Simulation summary

r²SCAN run on Zr₂NiN [Cmcm, no. 63], neutral point defect Vac_N finished: change in total cell magnetization due to one vacancy = 0.00 μ_B